First-principles data

amorphous TiO2 with 4.1 OH per nm², carrying the product of O-H* + Ru(PhEt)(Et-chd) → O-Ru(PhEt)(Et-chd·H)*, reaction Ru(PhEt)(Et-chd·H)* + H2 → Ru(Et-chd·H)(H2)* + PhEt (with the co-reactant's H-H bond parted), 1.46 nm² cell by r²SCAN+rVV10 (remark: not checked against measurements; one patch of a glass that a learned potential made; the precursor's own reaction is doubtful) -> reaction energy (from the separated reactants to the separated products) 0.93 eV
pair of neutral Cl and Ca atoms in vacuum, lowest-energy electronic state found by scalar-relativistic r²SCAN -> highest occupied orbital energy (0.45 Å apart) -1.70 eV, highest occupied orbital energy (0.5 Å apart) -2.15 eV, highest occupied orbital energy (0.6 Å apart) -4.09 eV, highest occupied orbital energy (0.7 Å apart) -5.27 eV, highest occupied orbital energy (0.8 Å apart) -3.62 eV, highest occupied orbital energy (0.9 Å apart) -3.18 eV
bimolecular gas-phase exchange RuOF4 + Al(CH3)3 → RuO(CH3)F3 + Al(CH3)2F by ωB97M-V//ωB97X-D3(BJ) (remark: not checked against measurements) -> reaction enthalpy at 298 K -241.2 kJ/mol, Gibbs energy of reaction at 100 °C and 1 bar -247.3 kJ/mol, Gibbs energy of reaction at 200 °C and 1 bar -249.3 kJ/mol, Gibbs energy of reaction at 300 °C and 1 bar -251.4 kJ/mol, Gibbs energy of reaction at 400 °C and 1 bar -253.4 kJ/mol
the reaction hfac* + O* → CF3C(O)CC(CF3)O* + OH* on Ir(211), hfac: hexafluoroacetylacetonate by RPBE//rev-vdW-DF2 (remark: not checked against measurements) -> reaction energy (each species adsorbed separately) -0.12 eV
gas-phase reaction Sc(NHMe)3 → ScH(NHMe)2 + HN=CH2 by ωB97M(2)//PBE0-D3(BJ) (remark: not checked against measurements; the saddle lies below the separated products) -> activation enthalpy at 298 K (one step) 128.8 kJ/mol
splitting of Mo(CH2CHCHCH2)2(CH2CHCCH2)* into co-products Mo(CH2CHCHCH2)2* and CH2CHCCH2* on the (110) face of molybdenum by rev-vdW-DF2 (remark: this method missed its lab check; only an estimate, as no saddle converged; further bonds break past the saddle) -> activation barrier from the adsorbed reactant 0.38 eV
CoSi (P213), one C atom captured by the Co monovacancy by r²SCAN+rVV10 on rescaled r²SCAN geometries (remark: not checked against measurements) -> log10 of the vacancies per host atom needed to trap half of the C (100 °C) -11.3, log10 of the vacancies per host atom needed to trap half of the C (400 °C) -6.5, log10 of the vacancies per host atom needed to trap half of the C (800 °C) -4.3
Si(100)-2×1 surface saturated with H–Si–Si–OH dimers, all oriented the same way within a row, O atom (in a molecule with no bond to the surface; bonded to H and C; donating an H bond to O) of intact adsorbed HCOOH, surface coverage 0.85 nm⁻² by r²SCAN ΔSCF on r²SCAN+rVV10 geometries (remark: not checked against measurements; at best metastable, as a reacted form is lower; less sure, as electrons probably drifted into a level that the hole pulls down) -> core-level O 1s binding-energy shift (relative to O bonded to H and C in gaseous HCOOH) -2.42 eV, final-state (screening) part of the O 1s shift (relative to O bonded to H and C in gaseous HCOOH) -1.97 eV
Sc(cyclo[CCHCHCHCH]) adsorbed on Al/Sc-terminated Al3Sc(111) precovered with 10.3 N per nm², slab area 1.16 × 10⁻¹⁴ cm² per cell by rev-vdW-DF2 (remark: this method missed its lab check on clean surfaces; the surface itself rearranges; the layer rearranges into a higher form than its reference, and a lower one may exist; may include a further rebuilding of the surface) -> formation energy (against Sc(s), CH4(g) and H2(g)) 2.32 eV, change in adsorption energy from the clean surface (positive if weaker) -1.81 eV
underdense amorphous InGaZnO4 of density 5.53 g/cm³, O atom (bonded to 2 In and 1 Ga; 3.71 Å from the defect) at interstitial H (charge -1; as a hydroxyl; nearest metals In at 2.5 Å, In at 2.7 Å, Zn at 2.7 Å, In at 2.7 Å and In at 2.9 Å) by r²SCAN (remark: not checked against measurements; a learned potential made the glass; metals trap two of the electrons, and in HSE06 such forms are almost never as stable as charge +1; includes a lasting rearrangement of the glass; without the cell's charged background, about 0.2 eV higher per unit of positive charge; with the core hole its sign may differ) -> initial-state O 1s binding-energy shift (relative to its element's mean in the defect-free film) -0.46 eV, initial-state O 1s binding-energy shift (relative to the same atom without the defect) -0.18 eV
TiSi2 (Fddd), diffusion of interstitial helium, slowest direction [010], axes chosen so that a < b < c by PBEsol + harmonic transition-state theory on rescaled r²SCAN geometries and vibrations (remark: not checked against measurements; most of the impurity would be trapped at vacancies, so a measured diffusivity would be lower) -> log10 of the diffusivity in m²/s (100 °C) -10.2, log10 of the diffusivity in m²/s (400 °C) -8.8, log10 of the diffusivity in m²/s (800 °C) -8.1, activation energy of diffusion (Arrhenius slope at 400 °C) 0.24 eV, log10 of the diffusion prefactor D0 in m²/s (400 °C) -7.0
3rd TS for Si-Ge cleavage with HF2⁻(aq) as the etching species and the SiHF2-GeH3 cluster standing in for SiGe, 3 further explicit waters, etchant at 1 mol/L, associative path; at this point: Si-Ge breaks by B3LYP-D4/C-PCM -> Si-Ge distance (bond to the leaving group) 3.332 Å, magnitude of the imaginary frequency 64 cm-1
gaseous CaS, name: calcium monosulfide by ωB97M-V//ωB97X-D3(BJ) -> change in the cation's energy on relaxing from the neutral's geometry -0.20 eV, change in the anion's energy on relaxing from the neutral's geometry -0.10 eV
NH2 on chlorinated monoclinic HfO2(-111) with 2.3 terminal and 6.9 bridging Cl per nm², adsorbed without dissociation, 0.76/nm² by rev-vdW-DF2//r²SCAN+rVV10 (remark: not checked against measurements) -> adsorption energy (negative if bound) -0.86 eV
dissociative electron capture by Ir(PF3) in the gas phase to form Ir⁻ and PF3 by PBE0-D3(BJ)//ωB97X-D3(BJ) (remark: not checked against measurements) -> thermochemical threshold energy at 0 K 1.16 eV
the gas-phase ligand exchange TaI5 + BH3 → TaHI4 + BH2I by PBE0-D3(BJ)//ωB97X-D3(BJ) (remark: not checked against measurements) -> reaction enthalpy at 298 K 20.6 kJ/mol
AlH(CH3)I_ad → AlH(CH3)_ad + I_ad on Al-terminated γ-TiAl (110) by optB88-vdW//rev-vdW-DF2 (remark: the same calculation in rev-vdW-DF2 missed its lab check) -> activation barrier from the adsorbed reactant 0.06 eV, energy of the transition state relative to the gas-phase reactant -1.82 eV
bare (111) face of rhodium, reaction aniline → C6H6N* + H* (by C-H scission), 0.99 nm² of surface per supercell by rev-vdW-DF2//r²SCAN+rVV10 (remark: not checked against measurements; its electronic state is in doubt; r2SCAN+rVV10's magnetism here may be an artefact) -> reaction energy (from the separated reactants to the adsorbed products) -2.09 eV
reaction Ta((CH3)3CN)(N(CH3)2)3* → Ta(CH3C(CH2)(CH3)N)(N(CH3)2)3* + H* on Al-terminated Al3Ta(110) by r²SCAN+rVV10//rev-vdW-DF2 (remark: this method puts whole depositions too far uphill) -> reaction energy (each species adsorbed separately) 0.21 eV
clean hexagonal La2O3(0001), surface O atom (bonded to 3 La, and to Hf of the adsorbate; 0.5 Å above the adsorbate-free surface's top heavy atom) beside the adsorbed product of the step Hf(NMe2)4 → Hf(NMe2)3* + NMe2*, surface coverage 0.83 nm⁻² by PBEsol ΔSCF on r²SCAN+rVV10 geometries (remark: its lab check passed, but had no case like this; the product may have lower forms; a little less sure, as it converged slowly) -> core-level O 1s binding energy (from the vacuum level of the adsorbate-free surface, calibrated to one measured line) 533.60 eV
B interstitial inside the layer of free-standing monolayer 2H-MoTe2 by r²SCAN+rVV10 (remark: such values missed their lab check) -> transition level above valence band (+1/0) 0.47 eV, transition level below conduction band (+1/0) 0.71 eV, transition level relative to the vacuum level (+1/0) -4.61 eV, transition level above valence band (0/-1) 0.92 eV, transition level below conduction band (0/-1) 0.25 eV, transition level relative to the vacuum level (0/-1) -4.16 eV
isolated Ga atom on defective free-standing ML 1T-HfSe2 (one V_Se, upper Se sublayer), adatom arriving from the upper side, at its relaxed position, 47-atom periodic layer by HSE06+rVV10 on r²SCAN+rVV10 geometries (remark: the spin state depends on the k-mesh) -> highest filled level relative to the vacuum (on the atom's side) -4.97 eV, lowest empty level relative to the vacuum (on the atom's side) -4.69 eV
monoclinic (P21/c) Hf0.5Zr0.5O2 with La on 12.5% and Si on 6.25% of cation sites and compensating vacancies on 3.12% of O sites, 0 GPa, Hf13Zr13La4Si2O62 quasirandom supercell, single configuration by HSE06 on r²SCAN+rVV10 geometries (remark: not checked against measurements) -> energy relative to the polar Pca21 phase -1.4 meV per formula unit
bulk ZrF4 (C2/c), etch reaction ZrF4(s) + pyridine(g) → ZrF4(py)(g) (py = pyridine) by ωB97M-V//r²SCAN+rVV10 (remark: only r2SCAN+rVV10 has a lab check's verdict) -> overall reaction energy per atom removed 1.50 eV